formula; symmetry; lab value; method; remark; result
SnPtNiO6; P42nm, tetragonal; -; r²SCAN+U; -; "average volume of nickel atoms by Bader partitioning 8.3 Å3; average volume of platinum atoms by Bader partitioning 11.4 Å3; average volume of tin atoms by Bader partitioning 9.9 Å3; average volume of oxygen atoms by Bader partitioning 11.6 Å3"
WMo3Se2S6; P-6m2; -; r²SCAN+rVV10 shifted to the HSE06 gap; -; "ordinary refractive index at 589 nm 4.69; index of refraction for c-polarized light (589 nm) 3.26"
ScB3F12; P63/m, hexagonal; -; r2SCAN meta-GGA; -; electron effective mass 12.00 m₀
Sn3Zr4Sc2C3; C2/c, monoclinic; -; r2SCAN meta-GGA; -; "Sc 3d PDOS at EF (states/eV/Sc atom) 0.40; Zr 4d PDOS at EF (states/eV/Zr atom) 0.54; Sn 5s PDOS at EF (states/eV/Sn atom) 0.021; Sn 5p PDOS at EF (states/eV/Sn atom) 0.20; C 2p PDOS at EF (states/eV/C atom) 0.049"
K4H2S; I41/amd, tetragonal; -; r²SCAN+rVV10 shifted to the HSE06 gap; -; "static refractive index n(0) 1.67; optical dielectric constant 2.79; n(589 nm) 1.73; long-wavelength Δn 0.033; birefringence at a wavelength of 589 nm 0.043; Abbe number Vd 17"
Ga2ZnRh4Sc; P4/mmm, tetragonal; -; r2SCAN meta-GGA; -; "minimum Rh–Ga interatomic distance 2.60 Å; minimum Rh–Zn interatomic distance 2.60 Å; minimum Sc–Rh interatomic distance 2.67 Å"
Rh3MgB; Amm2, orthorhombic; -; r2SCAN meta-GGA; -; DOS(EF) 0.70 per eV per atom
Al2Pd3Hf; P-3m1, trigonal; -; r2SCAN meta-GGA; -; "mean Bader charge on hafnium atoms 1.77 e; mean Bader charge on palladium atoms -1.59 e; mean Bader charge on aluminum atoms 1.50 e"
SnTi2Ca2O8; C2/m, monoclinic; -; HSE06 hybrid DFT; -; "calculated Eg^dir 4.83 eV; calculated Eg (with SOC) 4.68 eV; calculated smallest direct gap including spin–orbit coupling (SOC) 4.82 eV"
VNiZnO4; C2221, orthorhombic; -; r²SCAN+U; -; "∂Eg/∂p -7.8 meV/GPa; calculated ∂Eg/∂(ln V) 1.45 eV; calculated slope of the minimum direct gap vs. ln(V/V0) 1.38 eV; slope of ln(magnetic moment) vs. ln(volume) 0.12; bulk modulus under hydrostatic loading 186 GPa"
IrTc3; P63/mmc, hexagonal; -; r2SCAN meta-GGA; -; V/N 14 Å^3/atom
Cu2Se3S; Pm, monoclinic; -; r2SCAN meta-GGA; -; "volume-normalised absorption cross-section of a small spherical particle in water over 400–700 nm 18 μm²/μm³; volume-normalised absorption cross-section of a small spherical particle in water over 700–1350 nm 18 μm²/μm³"
In4Pt2RhBa; R-3m, rhombohedral; -; r2SCAN meta-GGA; -; D(EF) with spin-orbit interaction 0.51 per eV per atom
TiBi; P63/mmc; -; r2SCAN meta-GGA; With all its spins parallel, the crystal lies 12 meV per spin above this order in r2SCAN, which is far less than in the model. So its spins don't follow the model, and none of these values can be relied on; site-averaged Ti spin moment (incl. induced contributions) 0.63 Bohr magnetons
NiCoAs2; P-3m1, trigonal; -; r2SCAN meta-GGA; -; "slope of ln(magnetic moment) vs. ln(volume) 15.7; bulk modulus under hydrostatic loading 151 GPa"
Er5O4(SeO3)2Cl3; C2/m; -; r2SCAN meta-GGA; -; "me*[010] 0.85 m₀; me* (2° from [001]) 1.8 m₀; effective electron mass at 2° to the a* axis 22 m₀"
BaV6Se8; R-3; -; r2SCAN meta-GGA; -; site-averaged V spin moment (incl. induced contributions) 2.05 Bohr magnetons
Cu3Se2; P-421m; -; r2SCAN meta-GGA; -; "3d-projected electron count per Cu site in the occupied bands 9.7; EF-referenced center of mass of the occupied Cu 3d partial DOS -2.61 eV; 4p-projected electron count per Se site in the occupied bands 4.8; EF-referenced center of mass of the occupied Se 4p partial DOS -4.00 eV"
VNiNa2F7; Imma, orthorhombic; -; r²SCAN+U; -; "∂Eg/∂p -9.4 meV/GPa; calculated ∂Eg/∂(ln V) 0.61 eV; calculated slope of the minimum direct gap vs. ln(V/V0) 0.61 eV; slope of ln(magnetic moment) vs. ln(volume) 0.02; bulk modulus under hydrostatic loading 65.0 GPa"
NiMgTb; Cmcm, orthorhombic; -; r2SCAN meta-GGA; -; "elastic constant C11 83.3 GPa; elastic constant C12 37.9 GPa; elastic constant C13 59.6 GPa; elastic constant C22 83.3 GPa; elastic constant C23 46.5 GPa; elastic constant C33 86.1 GPa"
bismuth ruthenate pyrochlore; -; -; r2SCAN meta-GGA; -; Curie–Weiss θ -478 K
Sr(NO2)2·H2O; P21, monoclinic; Sr(NO2)2(H2O) (phase not stated): density 2.408 g/cm³ (273 K); r2SCAN meta-GGA; -; "E_above_hull 103 meV atom⁻¹; crystal binding energy relative to isolated atoms 4.15 eV/atom; crystal density 2.65 g cm⁻³"
CaMn2PN; Cmcm; -; r2SCAN meta-GGA; -; separation of the two highest valence bands in the VBM spin channel 0.31 eV
C3H9N9O2; P21, monoclinic; -; r²SCAN + SOC; -; "energy separation of the spin-split valence bands 0.00 meV; spin splitting ΔCB 0.00 meV"
AgRb6Cl5; C2/m, monoclinic; -; r²SCAN+rVV10; -; "effective mass of electrons at an angle of 11° to [101] 0.94 m₀; effective mass of electrons at an angle of 11° to [10−1] 1.3 m₀; me*[010] 1.3 m₀"
Cr2YSrO8; F222, orthorhombic; -; r²SCAN+U; -; net magnetization 0.069 T
AgTlTeCl6; P312, trigonal; -; r²SCAN+rVV10; -; "centre of gravity of the occupied Te 5s states with respect to the top of the valence band -11.03 eV; 5p-projected electron count per Te site in the occupied bands 2.6; 3p-projected electron count per Cl site in the occupied bands 5.4; centre of gravity of the occupied Cl 3p states with respect to the top of the valence band -2.64 eV"
Y3AgIn2; P4/mmm; -; r2SCAN meta-GGA; -; "Y 4d PDOS at EF (states/eV/Y atom) 0.85; Ag 4d PDOS at EF (states/eV/Ag atom) 0.083; In 5s PDOS at EF (states/eV/In atom) 0.041; In 5p PDOS at EF (states/eV/In atom) 0.26"
MoLiO2; C2/m, monoclinic; -; HSE06 hybrid DFT; -; maximum absolute site-projected moment within Mo spheres 1.56 Bohr magnetons
In4Mg; I4/m, tetragonal; -; r2SCAN meta-GGA; -; bulk modulus B0 44 GPa
C7H14ClNO6; P-1, triclinic; -; r²SCAN+rVV10; -; bulk modulus B0 14 GPa
Fe2YSi2; I4/mmm, tetragonal; -; r2SCAN meta-GGA; -; magnetic moment 1.0 μB/atom